First-principles data

Cu [Fm-3m], (111) surface, 12.6 Å film by r2SCAN+D3(BJ) → density of states N(E) averaged over approximately E_F ± 0.2 eV 0.306 states/eV per atom
rhombohedral AlCu [R-3m] by vdW-DF → density of states N(E) averaged over approximately E_F ± 0.2 eV 0.331 states/eV per atom
LaIr2Si2 [I4/mmm], (100) surface, 6.2 Å film by DFT-PBE → density of states N(E) averaged over approximately E_F ± 0.2 eV 0.624 states/eV per atom
InSb [Imm2] by DFT-PBE → density of states N(E) averaged over approximately E_F ± 0.2 eV 0.397 states/eV per atom, mean magnitude of the group velocity on the Fermi surface 12.29 10⁵ m/s
(100) alpha-diniobium carbide surface [Pnma], 21.7-Å-thick slab by RPBE → density of states N(E) averaged over approximately E_F ± 0.2 eV 0.484 states/eV per atom
orthorhombic PdNiGeSi [Pmn2_1] by DFT-PBE → density of states N(E) averaged over approximately E_F ± 0.2 eV 0.260 states/eV per atom
(010) monoclinic ordered Hf0.5Ti0.5MoC2 surface [C2/m], 7.8-Å-thick slab by DFT-r2SCAN → density of states N(E) averaged over approximately E_F ± 0.2 eV 0.538 states/eV per atom
B1 hafnium nitride by DFT-r2SCAN → density of states N(E) averaged over approximately E_F ± 0.2 eV 0.289 states/eV per atom, mean magnitude of the group velocity on the Fermi surface 11.37 10⁵ m/s
(10-10) hexagonal CoZn surface [P6_3/mmc], 6.8-Å-thick slab by DFT-PBE → density of states N(E) averaged over approximately E_F ± 0.2 eV 0.905 states/eV per atom, degree of spin polarisation around E_F -59.27 %, largest atomic spin magnetic moment 1.532 μB
(100) monoclinic Mn2Fe3 surface [C2/m], 3.5-Å-thick slab by DFT (LDA) (remark: doubtful) → density of states N(E) averaged over approximately E_F ± 0.2 eV 1.849 states/eV per atom
LaGa2, (10-11) film, about 9 Å thick, with Li for the outermost Ga by DFT-PBEsol → density of states N(E) averaged over approximately E_F ± 0.2 eV 1.001 states/eV per atom
(100) tetragonal CoNi2Si6 surface [I4/mmm], 7.6-Å-thick slab by DFT-PBEsol → density of states N(E) averaged over approximately E_F ± 0.2 eV 0.280 states/eV per atom
C54 TiGe2 [Fddd], (001) surface, 11.0 Å film by DFT-PBEsol → density of states N(E) averaged over approximately E_F ± 0.2 eV 0.749 states/eV per atom
(100) orthorhombic PtIrGeSi surface [Pmn2_1], 5.4-Å-thick slab by DFT-PBEsol → density of states N(E) averaged over approximately E_F ± 0.2 eV 0.487 states/eV per atom
antimony, thin film exposing the (0001) face, ~15 Å thick by DFT-PBEsol → density of states N(E) averaged over approximately E_F ± 0.2 eV 0.122 states/eV per atom
rhombohedral magnesium silicon phosphide [R-3m] by DFT-PBE → density of states N(E) averaged over approximately E_F ± 0.2 eV 0.384 states/eV per atom, mean magnitude of the group velocity on the Fermi surface 5.613 10⁵ m/s
(010) orthorhombic TaWMo2Si8 surface [Cmm2], 11.8-Å-thick slab by DFT-PBE → density of states N(E) averaged over approximately E_F ± 0.2 eV 0.393 states/eV per atom
W2Mo5, thin film exposing the (001) face, ~10 Å slab cut parallel to {411} of the cubic parent structure, with Ta occupying the outermost Mo sites by optB88-vdW → density of states N(E) averaged over approximately E_F ± 0.2 eV 0.893 states/eV per atom
tetragonal TiVO4 [I-4m2] by DFT-r2SCAN → density of states N(E) averaged over approximately E_F ± 0.2 eV 0.546 states/eV per atom, degree of spin polarisation around E_F 99.99 %, largest atomic spin magnetic moment 0.857 μB
rhombohedral niobium disulfide [R-3m] by LDA+SOC → density of states N(E) averaged over approximately E_F ± 0.2 eV 0.564 states/eV per atom, mean magnitude of the group velocity on the Fermi surface 4.612 10⁵ m/s
(111) cubic nickel surface [Fm-3m], 10.0-Å-thick slab by DFT-r2SCAN → density of states N(E) averaged over approximately E_F ± 0.2 eV 1.071 states/eV per atom, degree of spin polarisation around E_F -73.32 %, largest atomic spin magnetic moment 0.780 μB
hexagonal LiTlGe [P6_3mc] by DFT-PBEsol → density of states N(E) averaged over approximately E_F ± 0.2 eV 0.177 states/eV per atom, modulus of rigidity (Hill average) 19.96 GPa, isotropic Young's modulus in the Voigt–Reuss–Hill (VRH) scheme 51.86 GPa, elastic stiffness coefficient c11 75.55 GPa, elastic stiffness coefficient c12 41.83 GPa, elastic stiffness coefficient c13 19.54 GPa
tetragonal WMo2 [I4/mmm] by DFT-r2SCAN → density of states N(E) averaged over approximately E_F ± 0.2 eV 0.512 states/eV per atom, mean magnitude of the group velocity on the Fermi surface 7.423 10⁵ m/s
NbV, (100) film, about 8 Å thick, with Cr for the outermost V by DFT-PBE (remark: doubtful) → density of states N(E) averaged over approximately E_F ± 0.2 eV 1.153 states/eV per atom, degree of spin polarisation around E_F 23.52 %, largest atomic spin magnetic moment 2.212 μB
(11-20) hexagonal Li2Pt surface [P6/mmm], 6.3-Å-thick slab by DFT-PBE → density of states N(E) averaged over approximately E_F ± 0.2 eV 0.274 states/eV per atom
(110) tetragonal HfW2CrN2 surface [P4mm], 8.6-Å-thick slab by DFT-PBEsol (remark: doubtful) → density of states N(E) averaged over approximately E_F ± 0.2 eV 0.412 states/eV per atom
monoclinic WReS4 [Cm], nanosheet, 1 layer thick by DFT (LDA) → density of states N(E) averaged over approximately E_F ± 0.2 eV 0.486 states/eV per atom
monoclinic CrMnB8 [C2/m] by BLYP → density of states N(E) averaged over approximately E_F ± 0.2 eV 0.166 states/eV per atom
(311) antifluorite diberyllium boride surface, 11.0-Å-thick slab by DFT-PBE → density of states N(E) averaged over approximately E_F ± 0.2 eV 0.317 states/eV per atom
monoclinic HfZr2TaS8 [P2], nanosheet, 1 layer thick by PBE+D3(BJ) → density of states N(E) averaged over approximately E_F ± 0.2 eV 0.346 states/eV per atom
monoclinic NbMo2S3Se3 [Cm], nanosheet, 2-layer by PBE+D3(BJ) → density of states N(E) averaged over approximately E_F ± 0.2 eV 0.439 states/eV per atom
CaAl2Si2, (11-20) film, about 8 Å thick, with Y for the outermost Ca by optB88-vdW → density of states N(E) averaged over approximately E_F ± 0.2 eV 0.501 states/eV per atom